Computed values

[RPBE-D3//r2SCAN+rVV10] H2S adsorbed on a free monolayer of MoS2, coverage 0.72 per nm², intact (remark: not checked against measurements): Ead (negative values indicate attraction to the surface) = -0.18 eV